First-principles data

Compound & Space group & System & Functional & Remark & Bulk modulus K [GPa] & measured \\
\hline
W8V & I4/mmm, #139 & - & SevenNet-0 (machine-learned potential) & - & 301 & - \\
fcc Sn & - & - & MACE-MPA-0 (machine-learned potential) & - & 51 & Sn (I41/amd): bulk modulus 52.3 GPa \\
RuMn2Al3 & P4/mmm & - & SevenNet-l3i5 (machine-learned potential) & - & 133 & - \\
Zr4PbCdC2 & P-6m2 & - & PET-MAD-S 1.6 (machine-learned potential) & - & 99 & - \\
InAlTe2 & Cm & - & PET-OMAD-S (machine-learned potential) & doubtful: the cell is unstable against strain in DFT & 22 & - \\
ZnPtCoTi & F-43m, #216 & - & PBEsol & not the ground state & 197 & - \\
Hf2MoGe2 & P4/mbm & - & PET-OMat-S (machine-learned potential) & - & 157 & - \\
ZnCd2Se3 & P3m1, #156 & lattice parameters set to Cd2ZnS3 values & Stillinger-Weber (force field) & - & 84 & - \\